ordered Hf0.5Zr0.5O2 (space group No. 7), W dopant on a Hf site (W_Hf), polar orthorhombic phase, Hf and Zr in alternate (001) planes, charge -1, spin 3/2, about C1 symmetry, nucleus: Zr with 7 O at 2.05 to 2.29 Å, 3.42 Å from the atom with the most spin; DD-PBE0 on HSE06 geometries (remark: hardly checked against measurements for such a metal; the isotropic part lacks core polarization); ⁹¹Zr anisotropic hyperfine coupling constant b (A∥ = a + 2b): -0.28 MHz
monoclinic ZrO2 (space group P21/c), N on O's site next to Y on Zr's site, charge +1, spin 1/2, on the O site with 3 Zr at a mean 2.09 Å, about C1 symmetry, nucleus: Zr with 7 O at 2.07 to 2.32 Å, 3.19 Å from the atom with the most spin; hybrid DFT (HSE06) (remark: the isotropic part lacks core polarization); ⁹¹Zr anisotropic hyperfine coupling constant b (A∥ = a + 2b): -1.85 MHz